1. Ti₂NbO₅ [Cc]: r²SCAN+U volume per atom 11.2 Å³ per atom